Calculated properties

free pair of neutral copper and hafnium atoms, lowest electronic state found, classical scattering by the repulsive part of the potential, by centre-of-mass energy
functional: scalar-relativistic PBE0
remark: not checked against measurements
momentum-transfer cross section (at 100 eV): 4.10 Å²
momentum-transfer cross section (at 300 eV): 2.67 Å²
momentum-transfer cross section (at 1000 eV): 1.56 Å²
momentum-transfer cross section (at 3000 eV): 0.881 Å²